First-principles data

According to r2SCAN+rVV10, a surface O atom (bonded to 3 Al, and to Hf of the adsorbate; 0.2 Å below the adsorbate-free surface's top heavy atom; one of 2 alike) beside the adsorbed product of the step HfCl3* → HfCl2* + Cl* (earlier: HfCl4 dissociates at its bond to Cl) on clean (0001) face of Al2O3 in the alpha phase (coverage 0.73 per nm²) (remark: the product may have lower forms) has a shortest bond length O-Al of 1.85 Å, a longest bond length O-Al of 1.96 Å and a bond length O-Hf (to the adsorbate) of 2.07 Å.